Relaxed structures from a DFT study of the reaction Ti(NMe2)4 → Ti(NMe2)3* + NMe2* (dissociative adsorption) on bare Cu(100)

They can include metastable forms and reference structures, such as a clean host or a free molecule. Learned potentials proposed many of the starting structures, and made any amorphous part.

A slab (C8Cu64H24N4Ti), relaxed in r2SCAN+rVV10 with the first 32 atoms held:
101
Lattice="10.07 0 0 0 10.07 0 0 0 25" pbc="T T F"
Cu 1.259 1.259 6
Cu 3.776 1.259 6
Cu 6.294 1.259 6
Cu 8.811 1.259 6
Cu 1.259 3.776 6
Cu 3.776 3.776 6
Cu 6.294 3.776 6
Cu 8.811 3.776 6
Cu 1.259 6.294 6
Cu 3.776 6.294 6
Cu 6.294 6.294 6
Cu 8.811 6.294 6
Cu 1.259 8.811 6
Cu 3.776 8.811 6
Cu 6.294 8.811 6
Cu 8.811 8.811 6
Cu 0 0 7.78
Cu 2.518 0 7.78
Cu 5.035 0 7.78
Cu 7.552 0 7.78
Cu 0 2.518 7.78
Cu 2.518 2.518 7.78
Cu 5.035 2.518 7.78
Cu 7.552 2.518 7.78
Cu 0 5.035 7.78
Cu 2.518 5.035 7.78
Cu 5.035 5.035 7.78
Cu 7.552 5.035 7.78
Cu 0 7.552 7.78
Cu 2.518 7.552 7.78
Cu 5.035 7.552 7.78
Cu 7.552 7.552 7.78
Cu 8.796 1.244 9.55
Cu 6.29 3.767 9.54
Cu 6.311 6.307 9.544
Cu 1.25 8.808 9.54
Cu 3.79 8.83 9.544
Cu 6.274 1.246 9.557
Cu 1.271 1.289 9.576
Cu 3.749 1.3 9.599
Cu 3.721 3.782 9.64
Cu 8.841 3.787 9.576
Cu 1.264 6.239 9.64
Cu 3.767 6.284 9.58
Cu 8.852 6.265 9.599
Cu 6.302 8.819 9.561
Cu 8.798 8.792 9.556
Cu 1.283 3.801 9.691
Cu 5.109 5.034 11.247
Cu 2.519 7.629 11.247
Cu 2.519 0.006 11.258
Cu 5.031 0 11.301
Cu 5.034 2.52 11.288
Cu 7.516 2.506 11.259
Cu 10.01 2.454 11.263
Cu 7.555 5.036 11.258
Cu 7.553 7.548 11.3
Cu 0.003 7.552 11.286
Cu 5.047 7.564 11.264
Cu 10.057 10.033 11.259
Cu 7.549 10.066 11.308
Cu 2.615 5.139 11.541
Cu 2.443 2.545 11.579
Cu 0.02 4.955 11.576
H 1.684 0.188 13.531
H 7.784 4.037 13.51
H 4.768 4.37 13.499
H 0.329 1.301 13.616
N 2.246 2.224 13.647
N 9.771 4.754 13.64
H 1.709 7.203 13.603
H 3.428 7.585 13.579
H 8.991 2.773 13.66
N 2.998 5.523 13.659
H 5.023 6.105 13.66
Ti 1.615 4.133 13.886
H 9.988 6.853 13.891
H 3.873 0.92 13.967
C 1.34 1.128 13.994
H 4.309 2.617 13.971
C 8.738 3.781 14.001
C 4.398 5.267 14.001
H 8.345 6.264 14.002
C 2.675 6.907 14.012
C 3.535 1.917 14.279
C 9.385 6.026 14.261
H 1.306 0.97 15.08
H 8.566 3.77 15.085
H 4.549 5.149 15.082
H 2.664 7.069 15.098
H 3.446 1.939 15.375
H 9.478 5.97 15.356
H 0.188 2.652 15.838
N 1.661 4.173 15.831
H 3.098 5.624 16.345
C 0.778 3.256 16.527
C 2.409 4.925 16.808
H 1.345 2.563 17.168
H 0.073 3.794 17.179
H 2.996 4.259 17.46
H 1.74 5.502 17.467

A slab (C8Cu64H24N4Ti), relaxed in r2SCAN+rVV10 with the first 32 atoms held:
101
Lattice="10.07 0 0 0 10.07 0 0 0 25" pbc="T T F"
Cu 1.259 1.259 6
Cu 3.776 1.259 6
Cu 6.294 1.259 6
Cu 8.811 1.259 6
Cu 1.259 3.776 6
Cu 3.776 3.776 6
Cu 6.294 3.776 6
Cu 8.811 3.776 6
Cu 1.259 6.294 6
Cu 3.776 6.294 6
Cu 6.294 6.294 6
Cu 8.811 6.294 6
Cu 1.259 8.811 6
Cu 3.776 8.811 6
Cu 6.294 8.811 6
Cu 8.811 8.811 6
Cu 0 0 7.78
Cu 2.518 0 7.78
Cu 5.035 0 7.78
Cu 7.552 0 7.78
Cu 0 2.518 7.78
Cu 2.518 2.518 7.78
Cu 5.035 2.518 7.78
Cu 7.552 2.518 7.78
Cu 0 5.035 7.78
Cu 2.518 5.035 7.78
Cu 5.035 5.035 7.78
Cu 7.552 5.035 7.78
Cu 0 7.552 7.78
Cu 2.518 7.552 7.78
Cu 5.035 7.552 7.78
Cu 7.552 7.552 7.78
Cu 8.806 1.252 9.541
Cu 8.831 3.788 9.546
Cu 3.768 6.288 9.538
Cu 6.309 6.313 9.542
Cu 1.239 8.794 9.549
Cu 1.286 1.266 9.576
Cu 6.238 1.273 9.641
Cu 1.302 3.741 9.6
Cu 3.787 3.717 9.645
Cu 6.289 3.769 9.58
Cu 1.246 6.272 9.556
Cu 8.82 6.302 9.559
Cu 3.784 8.841 9.575
Cu 8.791 8.801 9.558
Cu 6.264 8.859 9.599
Cu 3.798 1.282 9.685
Cu 5.04 5.118 11.245
Cu 7.548 0.013 11.285
Cu 0.006 2.511 11.266
Cu 7.634 2.522 11.263
Cu 0.002 5.03 11.297
Cu 2.523 5.027 11.283
Cu 7.57 5.047 11.266
Cu 2.504 7.51 11.26
Cu 10.066 7.549 11.308
Cu 5.033 7.566 11.25
Cu 7.548 7.553 11.293
Cu 2.449 9.994 11.263
Cu 10.028 10.061 11.267
Cu 4.934 0.046 11.573
Cu 2.545 2.409 11.576
Cu 5.155 2.623 11.551
H 5.835 5.102 13.427
H 4.31 7.72 13.541
H 1.644 0.153 13.643
N 2.231 2.196 13.637
N 5.479 3.033 13.621
H 2.927 8.796 13.608
H 6.915 0.011 13.699
H 0.317 1.29 13.706
H 0.678 3.613 13.744
H 4.138 4.679 13.684
N 4.814 9.768 13.692
H 7.222 1.83 13.756
H 7.515 3.562 13.779
H 6.42 8.407 13.805
Ti 4.145 1.586 13.903
H 2.28 4.304 13.92
C 5.157 4.417 13.968
C 3.93 8.644 14.009
C 1.342 1.113 14.068
C 6.83 2.775 14.127
C 6.169 9.421 14.143
C 1.672 3.437 14.18
H 5.302 4.604 15.04
H 3.858 8.464 15.09
H 1.326 1.037 15.165
H 6.835 2.764 15.227
H 6.268 9.459 15.235
H 1.56 3.379 15.271
N 4.151 1.582 15.853
H 3.647 3.637 15.911
H 4.607 9.653 16.345
C 3.886 2.811 16.578
C 4.397 0.535 16.818
H 4.753 3.11 17.187
H 3.038 2.688 17.268
H 3.528 0.396 17.48
H 5.252 0.784 17.467

A slab (C8Cu64H24N4Ti), relaxed in r2SCAN+rVV10 with the first 32 atoms held:
101
Lattice="10.07 0 0 0 10.07 0 0 0 25" pbc="T T F"
Cu 1.259 1.259 6
Cu 3.776 1.259 6
Cu 6.294 1.259 6
Cu 8.811 1.259 6
Cu 1.259 3.776 6
Cu 3.776 3.776 6
Cu 6.294 3.776 6
Cu 8.811 3.776 6
Cu 1.259 6.294 6
Cu 3.776 6.294 6
Cu 6.294 6.294 6
Cu 8.811 6.294 6
Cu 1.259 8.811 6
Cu 3.776 8.811 6
Cu 6.294 8.811 6
Cu 8.811 8.811 6
Cu 0 0 7.78
Cu 2.518 0 7.78
Cu 5.035 0 7.78
Cu 7.552 0 7.78
Cu 0 2.518 7.78
Cu 2.518 2.518 7.78
Cu 5.035 2.518 7.78
Cu 7.552 2.518 7.78
Cu 0 5.035 7.78
Cu 2.518 5.035 7.78
Cu 5.035 5.035 7.78
Cu 7.552 5.035 7.78
Cu 0 7.552 7.78
Cu 2.518 7.552 7.78
Cu 5.035 7.552 7.78
Cu 7.552 7.552 7.78
Cu 1.279 1.281 9.611
Cu 3.752 1.287 9.591
Cu 6.287 1.261 9.554
Cu 8.818 1.251 9.558
Cu 1.283 3.755 9.592
Cu 3.776 3.777 9.631
Cu 6.269 3.797 9.592
Cu 8.811 3.776 9.56
Cu 1.266 6.291 9.554
Cu 3.801 6.267 9.591
Cu 6.273 6.272 9.612
Cu 8.804 6.301 9.557
Cu 1.253 8.82 9.559
Cu 3.777 8.812 9.558
Cu 6.3 8.803 9.56
Cu 8.811 8.811 9.558
Cu 5.039 0 11.276
Cu 7.546 0.004 11.297
Cu 5.057 2.486 11.32
Cu 7.546 2.503 11.272
Cu 10.028 2.514 11.289
Cu 0.006 5.049 11.27
Cu 7.593 5.038 11.289
Cu 2.495 5.067 11.319
Cu 0.007 7.548 11.296
Cu 2.513 7.555 11.275
Cu 5.03 7.585 11.29
Cu 7.571 7.572 11.292
Cu 2.523 10.04 11.289
Cu 10.053 10.05 11.292
Cu 2.565 2.572 11.544
Cu 4.986 4.982 11.544
H 0.112 2.142 13.458
N 2.228 2.36 13.516
N 5.32 5.195 13.519
H 7.436 5.416 13.453
H 3.312 0.538 13.636
H 5.295 1.187 13.623
H 6.856 3.737 13.625
H 0.694 3.821 13.615
H 2.245 6.347 13.607
H 4.228 7.012 13.636
H 1.551 0.357 13.664
H 5.989 7.203 13.653
C 0.891 2.791 13.917
Ti 3.773 3.78 13.936
C 6.659 4.77 13.919
C 2.389 0.99 14.003
C 5.156 6.566 14
C 2.011 6.087 14.645
C 5.527 1.46 14.658
H 6.619 1.592 14.709
H 0.92 5.951 14.695
H 0.751 2.707 15.005
H 6.802 4.863 15.006
H 2.406 0.958 15.105
N 4.84 2.67 15.053
N 2.704 4.885 15.056
H 5.146 6.604 15.102
H 5.26 0.612 15.307
H 2.275 6.944 15.282
C 5.248 3.094 16.378
C 2.299 4.48 16.387
H 6.343 3.099 16.462
H 1.204 4.467 16.47
H 2.665 3.482 16.628
H 4.891 4.1 16.601
H 2.675 5.18 17.148
H 4.864 2.412 17.152

A slab (C8Cu64H24N4Ti), relaxed in r2SCAN+rVV10 with the first 32 atoms held:
101
Lattice="10.07 0 0 0 10.07 0 0 0 25" pbc="T T F"
Cu 1.259 1.259 6
Cu 3.776 1.259 6
Cu 6.294 1.259 6
Cu 8.811 1.259 6
Cu 1.259 3.776 6
Cu 3.776 3.776 6
Cu 6.294 3.776 6
Cu 8.811 3.776 6
Cu 1.259 6.294 6
Cu 3.776 6.294 6
Cu 6.294 6.294 6
Cu 8.811 6.294 6
Cu 1.259 8.811 6
Cu 3.776 8.811 6
Cu 6.294 8.811 6
Cu 8.811 8.811 6
Cu 0 0 7.78
Cu 2.518 0 7.78
Cu 5.035 0 7.78
Cu 7.552 0 7.78
Cu 0 2.518 7.78
Cu 2.518 2.518 7.78
Cu 5.035 2.518 7.78
Cu 7.552 2.518 7.78
Cu 0 5.035 7.78
Cu 2.518 5.035 7.78
Cu 5.035 5.035 7.78
Cu 7.552 5.035 7.78
Cu 0 7.552 7.78
Cu 2.518 7.552 7.78
Cu 5.035 7.552 7.78
Cu 7.552 7.552 7.78
Cu 8.807 1.267 9.54
Cu 1.243 3.791 9.55
Cu 3.768 6.297 9.541
Cu 6.307 6.274 9.543
Cu 8.828 8.797 9.544
Cu 1.288 1.25 9.575
Cu 6.239 1.252 9.64
Cu 3.79 3.749 9.577
Cu 6.267 3.733 9.6
Cu 8.792 3.788 9.558
Cu 1.246 6.314 9.555
Cu 8.819 6.285 9.56
Cu 1.299 8.842 9.597
Cu 6.284 8.82 9.58
Cu 3.782 8.867 9.64
Cu 3.8 1.237 9.687
Cu 7.624 0.002 11.248
Cu 5.039 7.475 11.249
Cu 0 0 11.259
Cu 7.553 2.513 11.292
Cu 10.034 2.526 11.261
Cu 2.463 2.587 11.261
Cu 5.038 5.029 11.259
Cu 7.549 5.033 11.302
Cu 10.065 5.037 11.308
Cu 2.502 5.074 11.259
Cu 7.563 7.538 11.264
Cu 0.001 7.556 11.297
Cu 2.521 7.556 11.284
Cu 5.128 9.966 11.539
Cu 2.534 0.089 11.57
Cu 4.965 2.481 11.58
H 5.633 7.469 13.448
H 7.367 0.472 13.506
H 0.335 1.273 13.487
H 4.447 4.89 13.532
N 2.22 0.313 13.625
H 2.981 3.92 13.58
H 1.683 2.372 13.7
N 4.793 2.809 13.652
H 7.451 8.789 13.663
N 5.491 9.562 13.68
H 4.005 8.056 13.798
H 2.173 8.266 13.817
Ti 4.14 0.908 13.892
H 6.575 3.915 13.896
C 1.303 1.391 14.003
C 3.995 3.988 13.982
C 5.055 8.21 14.031
H 0.635 9.061 14.046
C 6.911 9.683 14.008
H 6.781 2.179 14.053
C 1.71 9.155 14.245
C 6.105 3 14.282
H 1.116 1.39 15.084
H 3.954 4.151 15.067
H 5.222 7.988 15.092
H 7.073 9.784 15.09
H 1.873 9.168 15.333
H 6.003 3.081 15.374
N 4.168 0.904 15.84
H 2.809 2.528 15.864
H 5.522 9.441 16.34
C 3.372 1.891 16.545
C 4.89 0.117 16.81
H 2.65 1.413 17.224
H 4.007 2.547 17.162
H 5.535 0.754 17.437
H 4.203 9.663 17.493

A slab (C8Cu64H24N4Ti), relaxed in r2SCAN+rVV10 with the first 32 atoms held:
101
Lattice="10.07 0 0 0 10.07 0 0 0 25" pbc="T T F"
Cu 1.259 1.259 6
Cu 3.776 1.259 6
Cu 6.294 1.259 6
Cu 8.811 1.259 6
Cu 1.259 3.776 6
Cu 3.776 3.776 6
Cu 6.294 3.776 6
Cu 8.811 3.776 6
Cu 1.259 6.294 6
Cu 3.776 6.294 6
Cu 6.294 6.294 6
Cu 8.811 6.294 6
Cu 1.259 8.811 6
Cu 3.776 8.811 6
Cu 6.294 8.811 6
Cu 8.811 8.811 6
Cu 0 0 7.78
Cu 2.518 0 7.78
Cu 5.035 0 7.78
Cu 7.552 0 7.78
Cu 0 2.518 7.78
Cu 2.518 2.518 7.78
Cu 5.035 2.518 7.78
Cu 7.552 2.518 7.78
Cu 0 5.035 7.78
Cu 2.518 5.035 7.78
Cu 5.035 5.035 7.78
Cu 7.552 5.035 7.78
Cu 0 7.552 7.78
Cu 2.518 7.552 7.78
Cu 5.035 7.552 7.78
Cu 7.552 7.552 7.78
Cu 6.288 1.264 9.542
Cu 6.29 8.795 9.545
Cu 8.823 8.802 9.542
Cu 3.754 1.242 9.56
Cu 1.262 1.26 9.613
Cu 8.846 1.276 9.572
Cu 1.228 3.767 9.566
Cu 3.806 3.814 9.557
Cu 6.294 3.797 9.585
Cu 8.805 3.775 9.63
Cu 1.259 6.293 9.556
Cu 3.796 6.28 9.591
Cu 6.293 6.273 9.591
Cu 8.777 6.255 9.596
Cu 1.286 8.834 9.594
Cu 3.749 8.834 9.594
Cu 2.563 2.595 11.25
Cu 5.077 0.002 11.272
Cu 5.001 2.475 11.275
Cu 7.536 2.457 11.254
Cu 2.493 5.038 11.316
Cu 0.01 5.061 11.303
Cu 0.003 7.539 11.288
Cu 2.516 7.528 11.295
Cu 5.017 7.597 11.276
Cu 7.575 7.592 11.274
Cu 10.048 10.025 11.279
Cu 7.554 10.059 11.263
Cu 4.992 5.045 11.448
Cu 2.523 0.042 11.509
Cu 0.011 2.489 11.5
Cu 7.56 5.013 11.48
N 6.25 4.991 13.002
H 6.244 2.89 13.237
H 6.366 7.08 13.308
Ti 1.874 1.942 13.49
N 10.02 2.406 13.598
N 2.518 0.081 13.695
H 9.36 0.402 13.743
C 6.093 3.802 13.837
H 8.697 4.037 13.837
H 0.33 4.472 13.788
H 0.773 8.964 13.819
H 4.435 9.254 13.756
H 4.442 0.948 13.899
H 8.082 1.594 13.873
H 2.785 4.966 13.861
C 6.255 6.152 13.887
H 2.282 8.066 13.93
C 9.125 1.39 14.148
C 3.9 0.043 14.188
C 9.696 3.72 14.154
C 1.786 9.004 14.223
H 5.093 3.733 14.28
H 5.323 6.232 14.466
H 7.092 6.105 14.602
H 6.825 3.783 14.659
N 2.589 3.108 14.822
C 2.75 4.544 14.871
H 9.193 1.357 15.246
H 9.737 3.703 15.253
H 1.741 9.035 15.323
H 3.927 10.018 15.283
H 3.682 4.819 15.383
H 1.926 5.023 15.421
H 2.45 1.448 16.118
C 2.708 2.512 16.139
H 3.732 2.597 16.534
H 2.033 3 16.857

A slab (C8Cu64H24N4Ti), relaxed in r2SCAN+rVV10 with the first 32 atoms held:
101
Lattice="10.07 0 0 0 10.07 0 0 0 25" pbc="T T F"
Cu 1.259 1.259 6
Cu 3.776 1.259 6
Cu 6.294 1.259 6
Cu 8.811 1.259 6
Cu 1.259 3.776 6
Cu 3.776 3.776 6
Cu 6.294 3.776 6
Cu 8.811 3.776 6
Cu 1.259 6.294 6
Cu 3.776 6.294 6
Cu 6.294 6.294 6
Cu 8.811 6.294 6
Cu 1.259 8.811 6
Cu 3.776 8.811 6
Cu 6.294 8.811 6
Cu 8.811 8.811 6
Cu 0 0 7.78
Cu 2.518 0 7.78
Cu 5.035 0 7.78
Cu 7.552 0 7.78
Cu 0 2.518 7.78
Cu 2.518 2.518 7.78
Cu 5.035 2.518 7.78
Cu 7.552 2.518 7.78
Cu 0 5.035 7.78
Cu 2.518 5.035 7.78
Cu 5.035 5.035 7.78
Cu 7.552 5.035 7.78
Cu 0 7.552 7.78
Cu 2.518 7.552 7.78
Cu 5.035 7.552 7.78
Cu 7.552 7.552 7.78
Cu 1.258 6.284 9.543
Cu 1.262 8.824 9.543
Cu 3.792 8.818 9.546
Cu 1.269 1.285 9.59
Cu 3.766 1.273 9.608
Cu 6.281 1.256 9.555
Cu 8.828 1.279 9.59
Cu 3.748 3.743 9.602
Cu 1.262 3.756 9.592
Cu 6.283 3.774 9.558
Cu 8.836 3.757 9.587
Cu 3.793 6.29 9.554
Cu 6.307 6.314 9.605
Cu 8.777 6.318 9.589
Cu 6.312 8.791 9.588
Cu 8.784 8.8 9.58
Cu 7.536 0.032 11.3
Cu 5.041 2.503 11.326
Cu 7.529 2.525 11.293
Cu 5.035 5.02 11.295
Cu 7.547 5.001 11.283
Cu 2.537 5.086 11.277
Cu 10.055 5.084 11.262
Cu 0.036 7.553 11.268
Cu 2.505 7.553 11.265
Cu 5.003 7.554 11.314
Cu 2.549 10.029 11.269
Cu 10.056 10.033 11.25
Cu 5.073 10.037 11.361
Cu 2.536 2.523 11.49
Cu 10.031 2.521 11.462
Cu 7.568 7.582 11.523
N 1.227 2.521 13.006
H 1.236 0.423 13.286
H 1.207 4.62 13.283
H 7.856 0.945 13.547
H 6.831 5.655 13.647
N 7.693 7.587 13.65
H 2.567 8.161 13.645
Ti 6.017 8.652 13.575
H 8.584 5.685 13.847
H 9.797 7.686 13.828
H 8.984 9.252 13.836
C 1.218 1.351 13.878
C 1.206 3.693 13.876
H 3.515 5.921 13.878
H 3.568 9.572 13.99
C 7.652 6.2 14.119
H 6.718 2.136 14.162
C 8.901 8.222 14.18
N 4.529 7.714 14.284
C 3.346 8.553 14.325
C 7.219 1.185 14.406
H 0.318 1.328 14.513
H 2.093 1.342 14.546
H 0.309 3.704 14.514
H 2.088 3.719 14.536
C 4.205 6.348 14.625
N 6.253 0.138 14.665
H 5.092 5.72 14.657
H 7.539 6.152 15.211
H 7.866 1.349 15.281
H 8.897 8.209 15.279
H 2.928 8.603 15.341
H 4.803 1.377 15.578
H 3.714 6.304 15.607
C 5.427 0.498 15.802
H 4.779 9.745 16.097
H 6.057 0.756 16.664
